Calculated properties

According to PET-OMat-S (machine-learned potential), CMgZn in #123 (superlattice with 4/4 periodicity) has an energy of formation of 0.46 eV per atom.
At the HSE06 level, LaAg2Pb2 in I4/mmm (remark: doubtful: it includes the strain energy of another functional's geometry) shows an energy of formation of -0.32 eV per atom.
According to PBEsol, CoCuPtAl2 in Pmn21 (2 + 2 superlattice) has an energy of formation of -0.34 eV per atom.
At the r2SCAN level, Fe3Si in Pm-3n (remark: doubtful) shows an energy of formation of -0.22 eV per atom. As measured, Fe3Si (Fm-3m) has a formation enthalpy of -93.8 kJ/mol (298 K).
According to r2SCAN+rVV10, AgAuBaCuPt₂ in #28 (superlattice with 2/2 periodicity) has an energy of formation of -0.36 eV per atom.
At the PET-OMat-S (machine-learned potential) level, Sc3PS2 in Immm shows an energy of formation of -1.80 eV per atom.
At the LAK level, SbV in #191 (remark: doubtful: it includes the strain energy of another functional's geometry) shows an energy of formation of -0.08 eV per atom.
At the r2SCAN level, BPd₂ in #140 shows an energy of formation of -0.09 eV per atom.
According to optB88-vdW, SSbSc₂ in #166 (remark: doubtful: it includes the strain energy of another functional's geometry) has an energy of formation of -1.51 eV per atom.
According to r2SCAN, BRe in #141 has an energy of formation of -0.09 eV per atom.
According to PBEsol, AuCuGaLaSn in #28 (superlattice with 2/2 periodicity) has an energy of formation of -0.59 eV per atom.
At the r2SCAN level, Nb2AlGa in I-4m2 (1 + 1 superlattice) shows an energy of formation of -0.36 eV per atom.
At the HSE06 level, ordered Sn₀.₅Si₀.₅O₂ in #65 shows an energy of formation of -2.12 eV per atom.
At the MACE-MPA-0 (machine-learned potential) level, ordered Ba₁.₅Sr₁.₅SnO in #166 (superlattice with 2/2 periodicity) shows an energy of formation of -1.49 eV per atom.
According to MACE-MPA-0 (machine-learned potential), HfZrIr3Ni3 in Pmmm (2 + 2 superlattice) has an energy of formation of -0.62 eV per atom.
According to LDA, O₈Si₂TiW in #44 (superlattice with 1/1 periodicity) (remark: doubtful: it includes the strain energy of another functional's geometry) has an energy of formation of -2.86 eV per atom.